Calculated properties

CuAlTe2 (Pna21) was studied in r²SCAN, where its magnetization M equals 0.0 Bohr magnetons per atom.
Within r²SCAN, GdSn22SbO48 (Cm) (remark: the magnetic order is undecided) is found to have a magnetization M of 0.1 Bohr magnetons per atom.
CsZn4SbTe3O16 (P-1) was studied in PBEsol, where its magnetization M equals 0.0 Bohr magnetons per atom.
Within HSE06, bismuth zinc oxide (Bi2ZnO4) (P4/ncc) is found to have a magnetization M of 0.0 Bohr magnetons per atom.
Within r2SCAN+rVV10, weberite-type La3TaO7 (Cmcm) is found to have a magnetization M of 0.0 Bohr magnetons per atom.
CsLa4Ni9ZnGe10 (Cc) was studied in r²SCAN, where its magnetization M equals 0.0 Bohr magnetons per atom.
Within r2SCAN+rVV10, Zr8P3S9 (R-3m) is found to have a magnetization M of 0.0 Bohr magnetons per atom.
CsTi24B24O8N8 (P-6m2) was studied in r2SCAN+rVV10, where its magnetization M equals 0.0 Bohr magnetons per atom.
Within r²SCAN, hafnium thallium carbide (Hf3Tl2C2) (R-3m) is found to have a magnetization M of 0.0 Bohr magnetons per atom.
YAsS (Pnma) was studied in r²SCAN, where its magnetization M equals 0.0 Bohr magnetons per atom.
Ti2SiC (P63/mmc) was studied in r²SCAN, where its magnetization M equals 0.0 Bohr magnetons per atom.
Within r²SCAN, BaZn(PO4)F (Cc) is found to have a magnetization M of 0.0 Bohr magnetons per atom.
Within r²SCAN, Li60AgNb11O58(O2) (Pm) is found to have a magnetization M of 0.0 Bohr magnetons per atom.
MgCdIn2I6 (P21/m) was studied in r2SCAN+rVV10, where its magnetization M equals 0.0 Bohr magnetons per atom.
nickel aluminum silicide (Ni2Al3Si) (I4/mmm) was studied in r²SCAN, where its magnetization M equals 0.0 Bohr magnetons per atom.
Within SCAN, Be4CdPo5 (I-4) is found to have a magnetization M of 0.0 Bohr magnetons per atom.
ordered GdGa0.5Al0.5O3 (P2_1/c) was studied in HSE06, where its magnetization M equals 0.0 Bohr magnetons per atom.
Within r2SCAN+U, LaCrO4 (I41/a) is found to have a magnetization M of 0.2 Bohr magnetons per atom.
BaSc2Hf4Se12 (P-31m) was studied in r2SCAN+rVV10, where its magnetization M equals 0.0 Bohr magnetons per atom.
Within r2SCAN+U+rVV10, titanium vanadium oxide (TiVO4) (C2/m) (remark: the magnetic order is undecided) is found to have a magnetization M of 0.2 Bohr magnetons per atom.
Nb5C4H (I4/m) was studied in r²SCAN, where its magnetization M equals 0.0 Bohr magnetons per atom.
strontium lead oxide (Sr7PbO8) (Fm-3m) was studied in r²SCAN, where its magnetization M equals 0.0 Bohr magnetons per atom.
Within r2SCAN+rVV10, barium iridium boride (Ba5Ir6B6) (I4/mmm) is found to have a magnetization M of 0.0 Bohr magnetons per atom.
hafnium gallium bismuth nitride (Hf4GaBi2N2) (P6_3/mmc) was studied in r²SCAN, where its magnetization M equals 0.0 Bohr magnetons per atom.